At the rev-vdW-DF2 level, the band of the B-O stretch of O bonded to B and Si (one mode per cell) at the reacting site after the step O-SiMe3* + BCl3 → O-BCl2* + SiMe3Cl (earlier: SiMe3(NMe2) binds at O-H and loses NMe2 as HNMe2) on α-cristobalite SiO2(101) with 4.9 single silanols per nm² (1.6 nm² cell) (remark: the product may have lower forms) shows an average interatomic distance in the bonds that stretch of 1.328 Å.